Simulation summary

1. Ba₂Mg(BO₃)₂ (R3̄m): r²SCAN+rVV10 modulus of rigidity 31 GPa, E 85 GPa
2. Li2H4TeO6 (P1): HSE06 calculated band gap 5.15 eV
3. TiV(PO₄)₃ (R3̄), element: V: PBEsol+U+V mean U_LR 7.97 eV, metal–ligand Hubbard ⟨V⟩ (LR) 1.73 eV, d-orbital contribution to the valence band maximum from PBEsol+U+V 1 %
4. MgAl2CS2 (P-3m1): a fit to the RPA's screening (on r²SCAN's bands) screening wave vector 1.29 Å⁻¹
5. Ti₆C₅O (P4/mmm): PBEsol modulus of rigidity 193 GPa, E 466 GPa
6. VNiB (Cmcm), (111) surface plane, NM calculation: r2SCAN surface energy γ 2.83 J/m^2
7. Ge₃Se₅F₂ (C222₁): HSE06+D3 calculated band gap 2.60 eV
8. Cs₂ZnTiS₄ (Fddd): HSE06 calculated band gap 3.40 eV
9. Na₂Pb₂TeSe₂ (R3̄m): r²SCAN+rVV10 V/N 29.0 Å³/atom
10. CsCl-type MgRh: r2SCAN magnetic moment 0.00 μB/atom
11. Mg₅Cr₇O₁₆ (C222₁): r2SCAN (remark: the magnetic order is undecided) largest atomic magnetic moment 2.41 μ_B, net magnetization 0.32 T, min(E_non-FM) − EFM -15.7 meV per magnetic atom
12. Na7SrAl8O15N (P1), (11-1) surface: r2SCAN (remark: perhaps lowered by a distortion) surface energy γ 1.51 J/m^2
13. RhTiVO₆ (P2₁): r2SCAN magnetic moment 0.00 μB/atom
14. MgNiTi2O6 (R3): r²SCAN+U bulk modulus B0 190 GPa
15. MnGeO₄ (I4₁md), start: r²SCAN: spin-polarised G₀W₀@r²SCAN E(lowest empty d) − E_CBM (G0W0, r2SCAN starting point) 0.00 eV
16. CaMgSi (Pnma): r2SCAN modulus of rigidity 44 GPa, E 104 GPa
17. CmSiO₄ (I4₁/amd): r2SCAN modulus of rigidity 60 GPa, E 158 GPa
18. Hf₅Re₃Hg₃ (I4mm), (001) surface plane, slab: large: r2SCAN ΔE_H* (r2SCAN) 0.14 eV
19. TlSrPb₃V₃O₁₂ (P1̄): r2SCAN theoretical density 6.15 g/cc, energy above the lowest-energy combination of other phases 15 meV atom⁻¹, cohesive energy of the solid 5.27 eV per atom
20. LiTlMg₂Zn₄S₈ (P4̄2m): r²SCAN+rVV10 ΔEf -1.07 eV per atom
21. double perovskite Sr₂NdSbO₆: r2SCAN modulus of rigidity 67 GPa, E 173 GPa
22. Cd₃SeS₂ (Immm): r2SCAN magnetic moment 0.00 μB/atom
23. Ca₆Zn₂As₂Se₅ (R3̄m), compare: mixture: RPBE GGA-RPBE atomic volume 25.74 Å³/atom, energy of formation E_f at the RPBE level -1.507 eV per atom
24. SO₂F₂ (Fmm2), (111) surface plane: r²SCAN+rVV10 surface energy γ 0.13 J/m^2